DFT results

[PBEsol on HSE06 geometries] cubic BN, titanium incorporated on the boron sublattice (TiB), charge 0, spin 1/2, about D2d symmetry, nucleus: N with 4 B at 1.54 to 1.57 Å, 3.99 Å from the atom with the most spin, mean of 8 alike: isotropic part of the nitrogen-14 hyperfine tensor = 1.41 MHz, dipolar hyperfine coupling T of ¹⁴N (A∥ = A_iso + 2T) = 0.14 MHz, e²Qq/h (¹⁴N) = -0.41 MHz, local spin population from Voronoi analysis = 0.002 electrons
[DFT-HSE06] wurtzite GaN, manganese incorporated on the gallium sublattice neighboring calcium incorporated on the gallium sublattice (MnGa–CaGa), charge 0, spin 3/2, about Cs symmetry, nucleus: N with 1 Mn at 1.77 Å, 2 Ga at 1.97 Å and 1 Ca at 2.29 Å, 1.77 Å from the atom with the most spin: isotropic part of the nitrogen-14 hyperfine tensor = -4.72 MHz, dipolar hyperfine coupling T of ¹⁴N (A∥ = A_iso + 2T) = -1.65 MHz, e²Qq/h (¹⁴N) = 1.70 MHz, η_EFG = 0.82, local spin population from Voronoi analysis = -0.101 electrons, s contribution to the site's PAW-sphere spin magnetisation = -0.007 electrons
[DFT-HSE06] wurtzite AlN, iron incorporated on the aluminum sublattice (FeAl), charge +1, spin 2, about C3v symmetry, nucleus: N with 1 Fe at 1.89 Å and 3 Al at 1.95 Å, 1.89 Å from the atom with the most spin: isotropic part of the nitrogen-14 hyperfine tensor = 0.37 MHz, dipolar hyperfine coupling T of ¹⁴N (A∥ = A_iso + 2T) = -3.72 MHz, e²Qq/h (¹⁴N) = 4.07 MHz, η_EFG = 0.00, local spin population from Voronoi analysis = -0.190 electrons, s contribution to the site's PAW-sphere spin magnetisation = -0.003 electrons
[DFT-HSE06] beta-Si₃N₄, interstitial rhodium (Rhᵢ), charge 0, spin 1/2, about C1 symmetry, nucleus: N with 3 Si at 1.75 Å, 2.58 Å from the atom with the most spin: isotropic part of the nitrogen-14 hyperfine tensor = 7.30 MHz, dipolar hyperfine coupling T of ¹⁴N (A∥ = A_iso + 2T) = 1.50 MHz, e²Qq/h (¹⁴N) = -1.62 MHz, η_EFG = 0.09, local spin population from Voronoi analysis = 0.029 electrons, s contribution to the site's PAW-sphere spin magnetisation = 0.003 electrons
[DFT-HSE06] A-type La₂O₃, nitrogen incorporated on the oxygen sublattice neighboring aluminum incorporated on the lanthanum sublattice (NO–AlLa), charge +2, spin 1/2, on the O site with 4 La at a mean 2.39 Å, about C1 symmetry, nucleus: N with 1 O at 1.37 Å, 1 Al at 1.94 Å and 2 La at 2.65 to 2.88 Å, part of the defect and with the most spin: isotropic part of the nitrogen-14 hyperfine tensor = 26.9 MHz, dipolar hyperfine coupling T of ¹⁴N (A∥ = A_iso + 2T) = 34.2 MHz, e²Qq/h (¹⁴N) = -6.17 MHz, η_EFG = 0.55, local spin population from Voronoi analysis = 0.679 electrons, s contribution to the site's PAW-sphere spin magnetisation = 0.018 electrons
[DD-PBE0 on HSE06 geometries] α-Al₂O₃, nitrogen incorporated on the oxygen sublattice neighboring germanium incorporated on the aluminum sublattice (NO–GeAl), charge -1, spin 1/2, about C1 symmetry, nucleus: N with 1 Ge at 1.79 Å and 3 Al at 1.84 to 1.93 Å, part of the defect, 1.79 Å from the atom with the most spin (remark: this charge is never the stable one): isotropic part of the nitrogen-14 hyperfine tensor = 27.4 MHz, dipolar hyperfine coupling T of ¹⁴N (A∥ = A_iso + 2T) = 5.61 MHz, e²Qq/h (¹⁴N) = 1.95 MHz, local spin population from Voronoi analysis = 0.097 electrons
[r2SCAN on HSE06 geometries] m-HfO₂, scandium incorporated on the hafnium sublattice neighboring nitrogen incorporated on the oxygen sublattice (ScHf–NO), charge +1, spin 1/2, on the O site with 3 Hf at a mean 2.08 Å, about C1 symmetry, nucleus: N with 1 O at 1.39 Å, 1 Sc at 2.13 Å and 1 Hf at 2.22 Å, part of the defect and with the most spin (remark: in a test radical the isotropic part was over 25% off the all-electron value): isotropic part of the nitrogen-14 hyperfine tensor = 58.6 MHz, dipolar hyperfine coupling T of ¹⁴N (A∥ = A_iso + 2T) = 40.7 MHz
[PBEsol on HSE06 geometries] sinoite (Si₂N₂O), phosphorus incorporated on the silicon sublattice neighboring phosphorus incorporated on the silicon sublattice (PSi–PSi), charge +1, spin 1/2, about C1 symmetry, nucleus: N with 1 P at 1.66 Å and 2 Si at 1.75 to 1.76 Å, 4.69 Å from the atom with the most spin (remark: this charge is never the stable one): isotropic part of the nitrogen-14 hyperfine tensor = 5.07 MHz, dipolar hyperfine coupling T of ¹⁴N (A∥ = A_iso + 2T) = 1.47 MHz, e²Qq/h (¹⁴N) = -2.88 MHz, local spin population from Voronoi analysis = 0.026 electrons
[DFT-HSE06] β-Ga2O3 [C2/m], Mg on Ga's site next to N on O's site, charge +3, spin 1/2, on the O site with 3 Ga at a mean 1.91 Å and the Ga site with 6 O at a mean 2.00 Å, about C1 symmetry, nucleus: N with 2 O at 1.34 Å and 1 Ga at 2.17 Å, part of the defect and with the most spin: isotropic part of the nitrogen-14 hyperfine tensor = 45.4 MHz, dipolar hyperfine coupling T of ¹⁴N (A∥ = A_iso + 2T) = 38.4 MHz, e²Qq/h (¹⁴N) = 4.42 MHz, η_EFG = 0.41, local spin population from Voronoi analysis = 0.635 electrons, s contribution to the site's PAW-sphere spin magnetisation = 0.024 electrons
[DFT-HSE06] zinc-blende GaAs [F-43m], N on As's site next to Sn on Ga's site, charge 0, spin 1/2, about C3v symmetry, nucleus: N with 3 Ga at 2.03 Å and 1 Sn at 2.37 Å, part of the defect and with the most spin: isotropic part of the nitrogen-14 hyperfine tensor = 121 MHz, dipolar hyperfine coupling T of ¹⁴N (A∥ = A_iso + 2T) = 8.22 MHz, e²Qq/h (¹⁴N) = -0.46 MHz, η_EFG = 0.00, local spin population from Voronoi analysis = 0.206 electrons, s contribution to the site's PAW-sphere spin magnetisation = 0.039 electrons
[DD-PBE0 on HSE06 geometries] cubic In₂O₃, nitrogen incorporated on the oxygen sublattice neighboring nitrogen incorporated on the oxygen sublattice (NO–NO), charge +2, spin 1, about C2 symmetry, nucleus: N with 1 N at 1.29 Å and 3 In at 2.25 to 2.47 Å, part of the defect and with the most spin, mean of 2 alike: isotropic part of the nitrogen-14 hyperfine tensor = 11.2 MHz, dipolar hyperfine coupling T of ¹⁴N (A∥ = A_iso + 2T) = -11.1 MHz, e²Qq/h (¹⁴N) = 0.79 MHz, local spin population from Voronoi analysis = 0.833 electrons